Relaxed structures from a DFT study of an Al vacancy near the interface of pseudomorphic Al0.5Ga0.5N on GaN(0001)

They can include metastable forms and reference structures, such as a clean host or a free molecule. Learned potentials proposed many of the starting structures, and made any amorphous part.

A periodic cell (Al39Ga120N160, charge +3), relaxed in r2SCAN:
319
Lattice="12.7344 0 0 0 11.0283 0 0 0 25.6158" pbc="T T T"
N 3.17 1.836 0.684
N 6.354 1.837 0.73
N 9.539 1.835 0.686
N 12.728 1.837 0.73
N 1.582 4.59 0.681
N 4.763 4.594 0.73
N 7.946 4.592 0.689
N 11.137 4.593 0.732
N 3.175 7.355 0.732
N 6.354 7.351 0.689
N 9.542 7.351 0.734
N 12.724 7.351 0.686
N 1.583 10.112 0.73
N 4.761 10.111 0.681
N 7.949 10.109 0.735
N 11.132 10.108 0.684
Ga 4.758 0.916 1.349
Ga 11.128 0.915 1.346
Ga 3.167 3.671 1.349
Ga 9.537 3.672 1.345
Ga 1.577 6.428 1.344
Ga 7.943 6.43 1.348
Ga 6.349 9.188 1.346
Ga 12.72 9.187 1.347
Ga 1.588 0.922 1.362
Ga 7.953 0.922 1.358
Ga 6.361 3.678 1.359
Ga 12.732 3.678 1.359
Ga 4.77 6.435 1.358
Ga 11.139 6.435 1.357
Ga 3.179 9.195 1.359
Ga 9.547 9.192 1.357
N 1.59 0.923 3.316
N 4.766 0.921 3.308
N 7.954 0.923 3.312
N 11.138 0.921 3.304
N -0.001 3.678 3.314
N 3.176 3.675 3.308
N 6.362 3.679 3.314
N 9.544 3.677 3.302
N 1.585 6.432 3.303
N 4.771 6.434 3.312
N 7.952 6.435 3.304
N 11.14 6.436 3.31
N 3.18 9.195 3.314
N 6.357 9.193 3.305
N 9.548 9.193 3.309
N 12.729 9.192 3.304
Ga 3.18 1.841 3.946
Ga 6.361 1.839 3.939
Ga 9.548 1.842 3.936
Ga 12.73 1.839 3.939
Ga 1.589 4.598 3.943
Ga 4.768 4.596 3.939
Ga 7.957 4.598 3.937
Ga 11.137 4.598 3.933
Ga 3.177 7.354 3.933
Ga 6.363 7.355 3.937
Ga 9.546 7.354 3.935
Ga 12.731 7.354 3.937
Ga 1.585 10.113 3.94
Ga 4.771 10.114 3.943
Ga 7.954 10.111 3.933
Ga 11.138 10.112 3.937
N 0.004 1.841 5.907
N 3.185 1.844 5.915
N 6.365 1.84 5.907
N 9.553 1.844 5.897
N 1.596 4.6 5.91
N 4.772 4.599 5.907
N 7.962 4.6 5.898
N 11.143 4.6 5.896
N 0 7.357 5.899
N 3.182 7.358 5.896
N 6.368 7.357 5.898
N 9.552 7.357 5.897
N 1.59 10.118 5.907
N 4.776 10.118 5.908
N 7.961 10.113 5.896
N 11.142 10.113 5.897
Ga 1.594 0.926 6.534
Ga 4.775 0.926 6.534
Ga 7.964 0.922 6.517
Ga 11.141 0.921 6.519
Ga 3.184 3.681 6.535
Ga 6.371 3.683 6.517
Ga 9.554 3.681 6.521
Ga 12.731 3.683 6.519
Ga 1.591 6.442 6.522
Ga 4.775 6.443 6.518
Ga 7.962 6.439 6.519
Ga 11.142 6.437 6.523
Ga 3.183 9.193 6.517
Ga 6.372 9.195 6.518
Ga 9.552 9.194 6.522
Ga 12.73 9.194 6.519
N 1.604 0.93 8.526
N 4.777 0.93 8.525
N 7.972 0.924 8.486
N 11.147 0.922 8.484
N 0 3.686 8.487
N 3.188 3.68 8.526
N 6.378 3.687 8.486
N 9.56 3.682 8.489
N 1.594 6.446 8.492
N 4.778 6.449 8.488
N 7.966 6.441 8.485
N 11.148 6.438 8.493
N -0.001 9.197 8.486
N 3.187 9.194 8.487
N 6.376 9.198 8.485
N 9.558 9.197 8.492
Ga 3.193 1.848 9.13
Ga 9.563 1.846 9.107
Ga 6.392 1.852 9.092
Ga 12.723 1.852 9.095
Ga 1.58 4.613 9.098
Ga 4.796 4.615 9.092
Ga 7.974 4.606 9.103
Ga 11.145 4.604 9.115
Ga -0.001 7.363 9.111
Ga 3.185 7.36 9.112
Ga 6.379 7.361 9.101
Ga 9.556 7.358 9.11
Ga 1.591 10.1 9.095
Ga 4.782 10.099 9.095
Ga 7.967 10.115 9.107
Ga 11.147 10.117 9.113
N 9.575 1.849 11.079
N 6.408 1.857 11.066
N 12.721 1.854 11.068
N 1.576 4.623 11.074
N 4.806 4.629 11.067
N 7.98 4.606 11.072
N 11.156 4.599 11.092
N 0.001 7.369 11.085
N 3.184 7.368 11.091
N 6.386 7.362 11.071
N 9.56 7.357 11.081
N 1.589 10.095 11.068
N 4.785 10.091 11.07
N 7.968 10.118 11.079
N 11.155 10.123 11.088
N 3.204 1.855 11.251
Ga 1.526 0.885 11.624
Ga 4.876 0.88 11.629
Ga 3.194 3.79 11.632
Ga 7.998 0.925 11.692
Ga 11.147 0.925 11.72
Ga 0.002 3.677 11.712
Ga 6.394 3.697 11.683
Ga 9.563 3.684 11.708
Ga 7.973 6.439 11.702
Ga 11.149 6.439 11.703
Ga 1.585 6.461 11.709
Ga 4.792 6.47 11.691
Ga 3.179 9.203 11.708
Ga 6.39 9.187 11.7
Ga 9.561 9.193 11.694
Ga 12.731 9.194 11.721
Al 3.219 1.863 13.54
N 1.634 0.946 13.615
N 4.793 0.908 13.658
N 8.021 0.948 13.66
N 11.157 0.912 13.714
N 0.057 3.664 13.699
N 3.174 3.704 13.661
N 6.412 3.711 13.652
N 9.539 3.665 13.687
N 1.566 6.427 13.691
N 7.935 6.423 13.679
N 4.806 6.482 13.66
N 11.192 6.451 13.67
N 6.339 9.188 13.68
N 9.59 9.21 13.657
N 12.729 9.201 13.716
N 3.193 9.252 13.695
Ga 6.406 1.861 14.23
Al 1.601 4.607 14.238
Ga 4.803 4.626 14.231
Al 6.383 7.367 14.241
Al 4.782 10.124 14.233
Ga 0.066 1.806 14.303
Al 9.587 1.85 14.258
Al 7.983 4.607 14.251
Ga 11.163 4.591 14.274
Al 0.007 7.371 14.259
Ga 3.179 7.382 14.264
Ga 9.561 7.352 14.266
Ga 7.973 10.116 14.257
Al 11.141 10.111 14.262
Ga 1.587 10.187 14.302
N 1.568 4.586 16.145
N 6.345 7.344 16.143
N 4.732 10.113 16.139
N 9.576 1.819 16.159
N 6.433 1.879 16.206
N 7.944 4.571 16.151
N 11.234 4.558 16.239
N 4.825 4.657 16.207
N 9.587 7.346 16.229
N 12.701 7.37 16.16
N 3.183 7.457 16.236
N 7.984 10.132 16.226
N 11.068 10.07 16.156
N 0.207 1.645 16.357
N 1.516 10.384 16.354
Ga 11.138 0.847 16.838
Al 8.033 0.92 16.795
Al 0.066 3.631 16.834
Al 6.396 3.704 16.802
Ga 9.567 3.67 16.811
Ga 7.963 6.419 16.805
Al 11.155 6.414 16.8
Ga 1.558 6.504 16.815
Al 4.784 6.522 16.793
Ga 6.395 9.159 16.806
Al 9.534 9.164 16.803
Ga 12.654 9.217 16.838
Al 3.162 9.292 16.83
Ga 5.088 0.76 16.888
N 1.479 0.861 16.871
Ga 3.19 4.038 16.892
N 1.529 0.888 18.423
N 4.724 0.899 18.721
N 7.969 0.938 18.679
N 0.031 3.676 18.696
N 3.137 3.654 18.724
N 6.39 3.7 18.681
N 11.164 6.435 18.686
N 4.789 6.456 18.676
N 3.191 9.222 18.692
N 6.309 9.174 18.75
N 9.555 9.196 18.69
N 11.068 0.875 18.771
N 9.508 3.65 18.759
N 1.545 6.407 18.755
N 7.909 6.411 18.755
N 12.656 9.149 18.77
Al 3.138 1.818 19.228
Al 9.519 1.833 19.35
Ga 12.678 1.825 19.306
Al 7.952 4.596 19.343
Ga 11.13 4.592 19.347
Al 6.353 7.346 19.343
Ga 9.543 7.344 19.347
Ga 3.173 7.354 19.349
Ga 1.544 10.075 19.306
Ga 7.95 10.108 19.35
Ga 6.386 1.868 19.363
Al 1.547 4.595 19.36
Ga 4.806 4.614 19.362
Al 12.7 7.33 19.351
Al 4.747 10.08 19.358
Al 11.094 10.085 19.362
N 3.099 1.795 21.118
N 0.02 1.839 21.248
N 9.492 1.812 21.226
N 1.542 4.569 21.22
N 7.905 4.568 21.222
N 6.311 7.327 21.221
N 12.683 7.322 21.226
N 1.598 10.135 21.247
N 4.72 10.088 21.219
N 11.081 10.078 21.233
N 6.371 1.852 21.29
N 4.785 4.606 21.289
N 11.16 4.603 21.291
N 3.196 7.37 21.288
N 9.565 7.361 21.294
N 7.968 10.122 21.293
Al 1.572 0.914 21.86
Ga 4.73 0.912 21.857
Al 7.945 0.914 21.885
Ga 11.111 0.903 21.874
Ga 3.151 3.65 21.857
Al 6.359 3.678 21.885
Ga 9.524 3.666 21.883
Al 12.722 3.667 21.868
Ga 1.566 6.426 21.885
Al 4.761 6.437 21.882
Ga 7.933 6.422 21.881
Al 11.13 6.427 21.882
Al 3.164 9.194 21.867
Ga 6.341 9.179 21.884
Al 9.532 9.182 21.885
Ga 12.701 9.178 21.874
N 1.615 0.937 23.741
N 3.198 9.21 23.75
N 4.716 0.901 23.803
N 7.976 0.937 23.765
N 11.096 0.898 23.818
N 3.135 3.642 23.802
N 0.023 3.686 23.75
N 6.387 3.694 23.763
N 9.502 3.654 23.826
N 1.545 6.407 23.825
N 4.794 6.45 23.762
N 7.908 6.41 23.826
N 11.165 6.449 23.765
N 6.314 9.168 23.825
N 9.569 9.207 23.767
N 12.689 9.168 23.818
Al 3.163 1.831 24.41
Ga 6.353 1.838 24.402
Al 9.533 1.834 24.411
Ga 12.727 1.836 24.403
Al 1.575 4.584 24.404
Ga 4.763 4.593 24.402
Al 7.942 4.591 24.414
Ga 11.136 4.593 24.404
Al 6.348 7.347 24.414
Al 12.718 7.346 24.411
Ga 3.174 7.355 24.405
Ga 9.542 7.35 24.407
Ga 1.582 10.112 24.403
Al 4.752 10.107 24.404
Ga 7.948 10.109 24.409
Al 11.125 10.104 24.408

A periodic cell (Al39Ga120N160, charge +2, net moment 1 μB), relaxed in r2SCAN:
319
Lattice="12.7344 0 0 0 11.0283 0 0 0 25.6158" pbc="T T T"
N 0.002 1.831 0.723
N 3.179 1.829 0.682
N 6.365 1.831 0.729
N 9.55 1.829 0.678
N 1.588 4.582 0.677
N 4.772 4.586 0.731
N 7.955 4.586 0.685
N 11.146 4.586 0.722
N 3.183 7.346 0.734
N 6.363 7.343 0.689
N 9.551 7.346 0.729
N 12.732 7.344 0.683
N 1.592 10.105 0.728
N 4.771 10.103 0.685
N 7.958 10.104 0.733
N 11.14 10.104 0.678
Ga 4.767 0.91 1.346
Ga 11.137 0.91 1.341
Ga 3.174 3.664 1.346
Ga 9.546 3.666 1.338
Ga 1.583 6.42 1.341
Ga 7.953 6.423 1.344
Ga 6.359 9.181 1.345
Ga 12.727 9.182 1.341
Ga 1.595 0.916 1.357
Ga 7.963 0.917 1.354
Ga 0.004 3.671 1.354
Ga 6.37 3.672 1.357
Ga 4.778 6.428 1.358
Ga 11.147 6.428 1.351
Ga 3.187 9.188 1.357
Ga 9.556 9.188 1.352
N 1.592 0.922 3.311
N 4.769 0.92 3.304
N 7.957 0.922 3.307
N 11.14 0.92 3.298
N 0.001 3.677 3.308
N 3.178 3.674 3.304
N 6.364 3.677 3.311
N 9.547 3.676 3.295
N 1.587 6.43 3.3
N 4.774 6.433 3.311
N 7.954 6.434 3.3
N 11.142 6.435 3.304
N 3.182 9.194 3.311
N 6.36 9.191 3.303
N 9.551 9.193 3.304
N 12.731 9.191 3.299
Ga 3.181 1.84 3.944
Ga 6.362 1.838 3.937
Ga 9.549 1.841 3.933
Ga 12.731 1.838 3.937
Ga 1.591 4.597 3.941
Ga 4.77 4.595 3.938
Ga 7.958 4.597 3.933
Ga 11.139 4.597 3.93
Ga 3.179 7.353 3.932
Ga 6.365 7.354 3.937
Ga 9.548 7.354 3.931
Ga 12.732 7.354 3.933
Ga 1.587 10.112 3.937
Ga 4.773 10.113 3.942
Ga 7.956 10.11 3.931
Ga 11.141 10.111 3.934
N 3.18 1.847 5.908
N 6.359 1.844 5.902
N 9.547 1.847 5.891
N 12.733 1.845 5.9
N 1.591 4.604 5.904
N 4.767 4.603 5.903
N 7.956 4.604 5.892
N 11.138 4.605 5.889
N 3.179 7.362 5.893
N 6.364 7.361 5.896
N 9.547 7.361 5.891
N 12.731 7.362 5.892
N 1.587 10.122 5.901
N 4.771 10.122 5.905
N 7.956 10.117 5.891
N 11.139 10.117 5.892
Ga 1.588 0.93 6.533
Ga 4.768 0.93 6.535
Ga 7.957 0.926 6.517
Ga 11.136 0.926 6.518
Ga 3.179 3.683 6.534
Ga 6.366 3.687 6.517
Ga 9.548 3.686 6.518
Ga 12.726 3.687 6.518
Ga 1.587 6.448 6.521
Ga 4.77 6.446 6.52
Ga 7.957 6.443 6.519
Ga 11.139 6.444 6.52
Ga 3.178 9.198 6.521
Ga 6.366 9.199 6.52
Ga 9.548 9.198 6.521
Ga 12.728 9.2 6.519
N 1.591 0.939 8.515
N 4.762 0.937 8.518
N 7.955 0.933 8.48
N 11.134 0.931 8.478
N 3.178 3.687 8.516
N 6.365 3.694 8.482
N 9.547 3.693 8.478
N 12.724 3.696 8.48
N 7.957 6.45 8.481
N 1.585 6.459 8.485
N 4.768 6.456 8.486
N 11.139 6.453 8.484
N 3.176 9.205 8.487
N 6.365 9.206 8.483
N 9.548 9.207 8.485
N 12.727 9.208 8.48
Ga 3.175 1.855 9.139
Ga 6.374 1.859 9.097
Ga 9.547 1.857 9.103
Ga 12.712 1.861 9.099
Ga 1.573 4.624 9.094
Ga 4.782 4.621 9.097
Ga 7.961 4.614 9.105
Ga 11.131 4.617 9.108
Ga 3.176 7.371 9.116
Ga 6.369 7.369 9.104
Ga 9.546 7.37 9.111
Ga 12.726 7.376 9.114
Ga 1.582 10.114 9.105
Ga 4.771 10.11 9.102
Ga 7.957 10.124 9.108
Ga 11.139 10.125 9.113
N 6.376 1.865 11.066
N 9.544 1.867 11.062
N 12.7 1.871 11.06
N 1.569 4.643 11.057
N 4.785 4.635 11.067
N 7.958 4.618 11.068
N 11.129 4.625 11.07
N 3.174 7.383 11.09
N 6.372 7.373 11.069
N 9.544 7.374 11.076
N 12.726 7.39 11.082
N 1.579 10.117 11.074
N 4.771 10.106 11.074
N 7.954 10.13 11.075
N 11.145 10.131 11.077
N 3.174 1.864 11.223
Ga 4.836 0.898 11.647
Ga 3.172 3.788 11.638
Ga 1.497 0.907 11.659
Ga 7.971 0.94 11.691
Ga 11.117 0.94 11.713
Ga 6.374 3.705 11.688
Ga 9.547 3.7 11.707
Ga 12.715 3.708 11.694
Ga 1.572 6.476 11.711
Ga 4.778 6.477 11.693
Ga 7.96 6.451 11.705
Ga 11.136 6.461 11.703
Ga 3.166 9.218 11.72
Ga 6.377 9.2 11.704
Ga 9.552 9.211 11.698
Ga 12.724 9.217 11.735
N 1.578 0.979 13.649
Al 3.17 1.874 13.616
N 0.025 3.739 13.634
N 4.747 0.914 13.673
N 11.09 0.923 13.664
N 7.974 0.961 13.65
N 3.147 3.717 13.662
N 6.388 3.716 13.655
N 9.516 3.687 13.676
N 7.925 6.435 13.678
N 1.554 6.456 13.687
N 4.797 6.485 13.659
N 11.178 6.497 13.661
N 6.331 9.193 13.679
N 9.582 9.234 13.657
N 12.733 9.237 13.732
N 3.186 9.26 13.701
Ga 6.367 1.864 14.248
Al 1.564 4.631 14.231
Ga 4.78 4.63 14.239
Al 6.373 7.372 14.247
Al 4.775 10.12 14.248
Al 9.544 1.865 14.255
Ga 12.694 1.893 14.329
Al 7.96 4.618 14.254
Ga 11.14 4.633 14.271
Ga 3.171 7.386 14.268
Ga 9.549 7.38 14.27
Al 12.732 7.405 14.269
Ga 7.962 10.132 14.26
Al 11.136 10.15 14.265
Ga 1.598 10.22 14.347
N 9.455 1.844 16.144
N 1.529 4.621 16.134
N 6.341 7.333 16.148
N 6.348 1.859 16.22
N 12.562 1.986 16.184
N 4.793 4.627 16.214
N 7.903 4.582 16.151
N 11.145 4.689 16.227
N 3.207 7.391 16.238
N 9.565 7.398 16.232
N 12.704 7.414 16.172
N 4.759 10.064 16.151
N 7.98 10.142 16.227
N 11.094 10.116 16.162
N 1.679 10.27 16.445
Al 7.974 0.927 16.798
Ga 11.12 0.96 16.769
Al 6.368 3.686 16.803
Ga 9.545 3.688 16.785
Al 12.685 3.687 16.775
Ga 7.964 6.426 16.803
Ga 1.547 6.501 16.814
Al 4.796 6.477 16.797
Al 11.132 6.481 16.801
Ga 6.411 9.151 16.811
Al 9.55 9.211 16.801
Ga 4.975 0.742 16.9
Ga 3.134 4.021 16.885
Al 3.24 9.177 16.858
Ga 12.681 9.261 16.862
N 2.057 0.522 17.07
N 1.731 0.725 18.452
N 7.986 0.927 18.687
N 11.093 0.873 18.74
N 3.141 3.616 18.723
N 9.517 3.645 18.747
N 0.037 3.681 18.672
N 6.402 3.679 18.686
N 4.814 6.419 18.684
N 11.172 6.443 18.693
N 3.251 9.151 18.725
N 9.579 9.2 18.692
N 4.77 0.864 18.766
N 1.559 6.391 18.762
N 7.927 6.401 18.758
N 6.34 9.149 18.761
N 12.684 9.139 18.794
Ga 12.717 1.81 19.209
Al 3.196 1.783 19.271
Al 9.546 1.826 19.327
Al 1.553 4.572 19.346
Al 7.965 4.583 19.334
Ga 11.138 4.586 19.329
Al 6.372 7.325 19.345
Ga 9.555 7.348 19.344
Ga 7.972 10.101 19.349
Al 11.122 10.093 19.347
Ga 6.407 1.844 19.366
Ga 4.813 4.58 19.358
Ga 3.201 7.304 19.363
Al 12.714 7.318 19.352
Ga 1.602 9.99 19.359
Al 4.784 10.05 19.378
N 0.059 1.817 21.197
N 3.133 1.782 21.151
N 9.515 1.801 21.214
N 1.562 4.552 21.214
N 7.92 4.556 21.219
N 6.327 7.31 21.227
N 12.701 7.306 21.232
N 4.744 10.066 21.241
N 11.103 10.068 21.227
N 6.395 1.839 21.3
N 4.801 4.586 21.291
N 11.176 4.59 21.283
N 3.216 7.342 21.305
N 9.581 7.352 21.296
N 1.627 10.1 21.286
N 7.988 10.111 21.297
Ga 11.143 0.898 21.844
Al 0.006 3.644 21.839
Al 1.594 0.895 21.852
Ga 4.76 0.895 21.869
Al 7.97 0.903 21.878
Ga 3.168 3.637 21.86
Al 6.377 3.663 21.881
Ga 9.542 3.653 21.868
Ga 1.58 6.404 21.883
Al 4.781 6.414 21.885
Ga 7.952 6.409 21.877
Al 11.145 6.412 21.874
Al 3.192 9.165 21.885
Ga 6.367 9.162 21.888
Al 9.554 9.174 21.878
Ga 12.715 9.161 21.877
N 1.629 0.925 23.739
N 0.036 3.671 23.733
N 4.734 0.888 23.814
N 7.994 0.927 23.762
N 11.115 0.89 23.801
N 3.148 3.632 23.808
N 9.515 3.643 23.819
N 6.402 3.684 23.763
N 1.557 6.393 23.827
N 4.81 6.436 23.767
N 7.923 6.4 23.826
N 11.178 6.437 23.761
N 3.217 9.194 23.766
N 6.332 9.155 23.831
N 9.586 9.198 23.764
N 12.701 9.156 23.823
Ga 0.006 1.825 24.393
Al 3.176 1.82 24.406
Ga 6.371 1.828 24.4
Al 9.551 1.824 24.399
Al 1.585 4.571 24.397
Ga 4.777 4.58 24.402
Al 7.957 4.581 24.408
Ga 11.151 4.58 24.39
Ga 3.187 7.337 24.407
Al 6.364 7.335 24.413
Ga 9.556 7.341 24.4
Al 12.729 7.335 24.407
Ga 1.596 10.1 24.399
Al 4.77 10.094 24.408
Ga 7.965 10.1 24.405
Al 11.14 10.098 24.4

A periodic cell (Al39Ga120N160, charge +1), relaxed in r2SCAN:
319
Lattice="12.7344 0 0 0 11.0283 0 0 0 25.6158" pbc="T T T"
N 0.013 1.834 0.72
N 3.19 1.831 0.677
N 6.378 1.833 0.724
N 9.562 1.832 0.674
N 1.598 4.587 0.672
N 4.783 4.59 0.725
N 7.968 4.589 0.68
N 11.156 4.591 0.718
N 0.008 7.349 0.674
N 3.193 7.349 0.725
N 6.374 7.345 0.684
N 9.563 7.349 0.724
N 1.603 10.107 0.722
N 4.782 10.104 0.678
N 7.972 10.106 0.726
N 11.153 10.106 0.672
Ga 4.778 0.911 1.34
Ga 11.147 0.912 1.339
Ga 3.184 3.668 1.34
Ga 9.556 3.668 1.338
Ga 1.593 6.425 1.337
Ga 7.963 6.426 1.341
Ga 11.158 6.432 1.349
Ga 0.003 9.184 1.339
Ga 6.37 9.183 1.34
Ga 1.606 0.918 1.353
Ga 7.975 0.919 1.351
Ga 0.014 3.675 1.351
Ga 6.38 3.674 1.352
Ga 4.788 6.431 1.354
Ga 3.197 9.189 1.353
Ga 9.567 9.19 1.35
N 1.594 0.919 3.307
N 4.773 0.917 3.3
N 7.962 0.92 3.306
N 11.142 0.917 3.298
N 0.003 3.676 3.306
N 3.181 3.673 3.3
N 6.368 3.676 3.307
N 9.551 3.674 3.297
N 1.591 6.43 3.298
N 4.777 6.432 3.309
N 7.958 6.431 3.3
N 11.147 6.433 3.304
N 0 9.188 3.298
N 3.186 9.19 3.308
N 6.365 9.188 3.3
N 9.555 9.191 3.305
Ga -0.001 1.837 3.938
Ga 3.184 1.838 3.943
Ga 6.365 1.836 3.938
Ga 9.552 1.838 3.94
Ga 1.593 4.595 3.943
Ga 4.773 4.593 3.939
Ga 7.96 4.594 3.939
Ga 11.142 4.594 3.936
Ga 0.002 7.352 3.941
Ga 3.182 7.351 3.939
Ga 6.367 7.352 3.941
Ga 9.551 7.351 3.936
Ga 1.591 10.108 3.939
Ga 4.776 10.109 3.942
Ga 7.959 10.108 3.936
Ga 11.145 10.109 3.94
N 3.175 1.841 5.902
N 6.356 1.839 5.899
N 9.543 1.84 5.899
N 12.726 1.841 5.899
N 1.585 4.598 5.902
N 4.765 4.596 5.901
N 7.95 4.596 5.899
N 11.136 4.598 5.897
N 3.175 7.355 5.902
N 6.358 7.354 5.901
N 9.544 7.354 5.896
N 12.73 7.355 5.901
N 1.585 10.112 5.899
N 4.766 10.112 5.902
N 7.95 10.111 5.897
N 11.137 10.111 5.899
Ga 1.583 0.921 6.534
Ga 4.764 0.921 6.537
Ga 7.948 0.922 6.53
Ga 11.134 0.922 6.531
Ga 3.174 3.677 6.538
Ga 6.356 3.678 6.533
Ga 9.543 3.68 6.53
Ga 12.726 3.68 6.533
Ga 1.585 6.435 6.539
Ga 4.765 6.434 6.535
Ga 7.951 6.436 6.529
Ga 11.136 6.436 6.532
Ga 3.174 9.193 6.537
Ga 6.357 9.193 6.533
Ga 9.543 9.193 6.53
Ga 12.729 9.194 6.534
N 1.573 0.925 8.498
N 4.752 0.923 8.5
N 7.937 0.925 8.493
N 11.125 0.924 8.491
N 3.164 3.677 8.502
N 6.346 3.68 8.497
N 9.536 3.684 8.49
N 12.719 3.683 8.497
N 1.578 6.436 8.503
N 4.756 6.436 8.5
N 7.943 6.439 8.489
N 11.131 6.441 8.495
N 3.166 9.197 8.503
N 6.348 9.196 8.495
N 9.537 9.197 8.492
N 12.724 9.198 8.497
Ga 3.161 1.84 9.137
Ga 6.343 1.841 9.128
Ga 9.532 1.845 9.117
Ga 12.714 1.845 9.123
Ga 1.576 4.598 9.136
Ga 4.753 4.597 9.133
Ga 7.941 4.601 9.117
Ga 11.126 4.602 9.125
Ga 3.167 7.36 9.135
Ga 6.351 7.356 9.121
Ga 9.534 7.358 9.12
Ga 12.722 7.362 9.127
Ga 1.576 10.12 9.137
Ga 4.758 10.116 9.133
Ga 7.942 10.114 9.12
Ga 11.131 10.116 9.124
N 3.144 1.837 11.107
N 6.325 1.84 11.095
N 9.521 1.85 11.076
N 12.698 1.85 11.085
N 1.571 4.597 11.107
N 4.738 4.595 11.102
N 7.931 4.604 11.076
N 11.119 4.607 11.091
N 3.16 7.367 11.104
N 6.345 7.357 11.082
N 9.529 7.36 11.083
N 12.723 7.371 11.092
N 1.571 10.133 11.109
N 4.753 10.119 11.1
N 7.936 10.114 11.083
N 11.132 10.12 11.088
Ga 1.537 0.943 11.745
Ga 4.735 0.925 11.742
Ga 7.928 0.926 11.701
Ga 11.111 0.933 11.717
Ga 3.155 3.666 11.746
Ga 6.342 3.683 11.71
Ga 9.521 3.688 11.708
Ga 12.703 3.677 11.724
Ga 1.57 6.439 11.727
Ga 4.754 6.439 11.716
Ga 7.938 6.44 11.714
Ga 11.127 6.452 11.707
Ga 3.157 9.208 11.732
Ga 6.346 9.193 11.718
Ga 9.534 9.202 11.703
Ga 12.723 9.208 11.734
N 4.68 0.906 13.732
N 7.942 0.946 13.657
N 11.054 0.917 13.678
N 1.513 0.986 13.728
N 3.117 3.622 13.744
N 6.366 3.699 13.669
N 9.487 3.68 13.677
N 12.721 3.704 13.691
N 1.544 6.419 13.703
N 4.78 6.45 13.678
N 7.912 6.426 13.684
N 11.165 6.487 13.666
N 3.178 9.237 13.708
N 6.319 9.173 13.688
N 9.57 9.225 13.661
N 12.713 9.21 13.724
Al 9.497 1.858 14.245
Al 3.092 1.794 14.321
Ga 6.327 1.844 14.279
Al 1.56 4.594 14.262
Ga 4.742 4.586 14.284
Al 7.928 4.608 14.259
Ga 11.101 4.631 14.257
Ga 3.164 7.365 14.283
Al 6.35 7.351 14.265
Ga 9.533 7.373 14.271
Al 12.731 7.383 14.27
Al 4.769 10.106 14.28
Ga 7.944 10.119 14.27
Al 11.127 10.133 14.253
Ga 1.58 10.19 14.328
Ga 12.615 1.874 14.431
N 9.471 1.852 16.137
N 6.364 1.848 16.24
N 1.525 4.553 16.159
N 4.744 4.559 16.248
N 7.892 4.587 16.156
N 11.127 4.677 16.219
N 6.325 7.31 16.162
N 3.203 7.384 16.246
N 9.578 7.405 16.232
N 12.728 7.408 16.172
N 4.797 10.058 16.173
N 8 10.134 16.229
N 11.14 10.154 16.15
N 3.022 1.591 16.31
N 1.76 10.332 16.369
Ga 11.181 1.036 16.684
Ga 4.801 0.845 16.845
Al 7.957 0.924 16.794
Ga 3.106 3.621 16.833
Al 6.35 3.669 16.804
Ga 9.51 3.694 16.788
Al 12.665 3.755 16.759
Ga 1.581 6.445 16.81
Al 4.768 6.412 16.802
Ga 7.955 6.434 16.803
Al 11.145 6.496 16.796
Al 3.275 9.197 16.844
Ga 6.402 9.157 16.812
Al 9.574 9.23 16.792
Ga 0.009 9.283 16.823
N 1.78 0.813 16.882
N 1.767 0.86 18.433
N 0.052 3.671 18.628
N 8.028 0.933 18.684
N 11.162 0.914 18.673
N 6.418 3.686 18.693
N 9.532 3.66 18.743
N 4.831 6.431 18.691
N 11.201 6.456 18.684
N 3.283 9.174 18.715
N 9.62 9.216 18.681
N 4.81 0.868 18.782
N 3.162 3.632 18.763
N 1.576 6.399 18.758
N 7.951 6.409 18.759
N 0.005 9.178 18.756
N 6.377 9.152 18.767
Ga 0.057 1.815 19.223
Al 3.259 1.812 19.284
Ga 6.425 1.837 19.345
Al 9.583 1.837 19.299
Al 1.6 4.576 19.319
Ga 4.805 4.584 19.337
Al 7.971 4.589 19.331
Ga 11.156 4.596 19.316
Al 0.015 7.345 19.328
Ga 3.22 7.323 19.347
Al 6.387 7.332 19.338
Ga 9.577 7.36 19.331
Ga 1.66 10.066 19.294
Ga 8 10.109 19.335
Al 11.168 10.12 19.302
Al 4.827 10.079 19.36
N 0.086 1.834 21.199
N 3.162 1.791 21.169
N 9.55 1.808 21.194
N 1.572 4.563 21.201
N 7.944 4.566 21.219
N 6.35 7.317 21.225
N 12.721 7.328 21.213
N 1.655 10.128 21.247
N 4.772 10.072 21.236
N 11.133 10.091 21.193
N 6.426 1.848 21.296
N 4.821 4.597 21.29
N 11.2 4.601 21.269
N 3.233 7.354 21.296
N 9.605 7.365 21.286
N 8.016 10.12 21.29
Al 1.625 0.908 21.848
Ga 11.17 0.91 21.835
Al 0.028 3.659 21.835
Ga 3.188 3.651 21.847
Ga 0.014 9.185 21.845
Ga 4.791 0.9 21.858
Al 7.996 0.914 21.861
Al 6.393 3.67 21.869
Ga 9.564 3.66 21.854
Ga 1.598 6.416 21.863
Al 4.8 6.421 21.873
Ga 7.973 6.419 21.867
Al 11.169 6.428 21.857
Al 3.214 9.181 21.861
Ga 6.391 9.169 21.875
Al 9.583 9.189 21.858
N 1.645 0.932 23.737
N 0.052 3.679 23.73
N 11.196 6.444 23.748
N 4.755 0.894 23.812
N 8.017 0.934 23.753
N 11.134 0.897 23.794
N 3.162 3.642 23.803
N 9.534 3.649 23.809
N 6.419 3.691 23.758
N 1.571 6.401 23.815
N 4.827 6.445 23.761
N 7.943 6.407 23.821
N 3.232 9.203 23.751
N 6.353 9.162 23.826
N 9.609 9.206 23.75
N 12.72 9.166 23.802
Ga 0.024 1.832 24.388
Al 3.195 1.828 24.397
Ga 6.391 1.834 24.39
Al 9.569 1.831 24.392
Al 1.601 4.58 24.39
Ga 4.793 4.587 24.392
Al 7.973 4.587 24.399
Ga 11.166 4.588 24.383
Al 0.012 7.344 24.392
Ga 3.202 7.346 24.392
Al 6.38 7.342 24.405
Ga 9.574 7.349 24.39
Ga 1.613 10.106 24.39
Al 4.787 10.1 24.397
Ga 7.985 10.106 24.393
Al 11.16 10.104 24.39
